Calculated properties

When PSeCl in P3m1, trigonal is calculated with LDA, the lowest zone-centre optic mode frequency (negative when imaginary) is 125.8 cm^-1. We ran optB86b-vdW on MnCoPtNi in Pmmm, orthorhombic and found that its DOS near E_F (about ±0.2 eV) is 1.167 states/eV per atom, its Fermi velocity averaged over the Fermi surface is 2.599 10⁵ m/s, its spin polarization near the Fermi level is 31.11 % and its largest local spin magnetic moment μ_spin is 2.896 μ_B. When CSi₃Ge₄ in P3m1, trigonal is calculated with GFN1-xTB (tight binding), the atomic volume is 20.6 A^3/atom. When Zr₃Pt₃Ge₂C in I4̄m2, tetragonal is calculated with GGA-PBEsol, the θ_D^el is 237.6 K.